DFT results

When one impact of a neutral 25 eV Ar atom on Br-passivated 2×1 Si(100) surface with each dimer atom capped by a single Br (incident along the normal, aimed at a point 0.1 Å from the highest Si atom, on a line that passes 0.77 Å from Br 2.1 Å above the top and 0.10 Å from Si at the top, slab at 0 K, depths below the host's highest atom, negative above it) is calculated with r²SCAN molecular dynamics (remark: one trajectory, not a mean), the rise in potential energy 39.3 fs into the simulation is 3.21 eV, the rise in potential energy 50.3 fs into the simulation is 5.43 eV, the rise in potential energy 67 fs into the simulation is 4.07 eV, the rise in potential energy 81.9 fs into the simulation is 4.71 eV, the rise in potential energy 95.2 fs into the simulation is 7.30 eV and the rise in potential energy 108.8 fs into the simulation is 9.59 eV. When one impact of a neutral 8 eV He atom on adsorbate-free W(100) (incident along the normal, on a line that passes 0.19 Å from W 1.5 Å below the top and 0.21 Å from W 4.7 Å below the top, slab at 0 K, depths below the host's highest atom, negative above it) is calculated with r²SCAN molecular dynamics (remark: one trajectory, not a mean), the rise in potential energy 22.7 fs into the simulation is 5.22 eV, the rise in potential energy 27.7 fs into the simulation is 2.90 eV, the rise in potential energy 31.8 fs into the simulation is 1.62 eV, the rise in potential energy 35.5 fs into the simulation is 0.67 eV, the rise in potential energy 42.5 fs into the simulation is 0.29 eV and the rise in potential energy 46 fs into the simulation is 0.28 eV.